HISS gives a Ge dangling bond backed by two Si and one Ge near the interface of SiO2 on relaxed Si0.75Ge0.25(001) (0.9 angstroms inside the Si0.75Ge0.25 from interface 1) (remark: one site in one model; shallow levels aren't counted) a lowest-energy charge state with the Fermi level at the Si0.75Ge0.25 valence band edge of 0.00 e and a stable charge state for the Fermi level at the Si0.75Ge0.25 conduction band minimum of -1 e.